Crystal & Symmetry & System & Method & Remark & Anisotropic component (A∥ − A_iso)/2 of the ⁹¹Zr hyperfine tensor [MHz] \\
\hline
monoclinic ZrO2 & P21/c & Ga on Zr's site next to N on O's site, charge +3, spin 1/2, on the O site with 3 Zr at a mean 2.09 Å, about C1 symmetry, nucleus: Zr with 6 O at 2.00 to 2.29 Å and 1 N at 2.79 Å, 2.79 Å from the atom with the most spin & r2SCAN on HSE06 geometries & the isotropic part lacks core polarization; in a test radical the isotropic part was over 25% off the all-electron value & -2.13 \\